bcc Pb; PET-OMat-S (machine-learned potential); energy relative to the fcc structure 16.40 meV/atom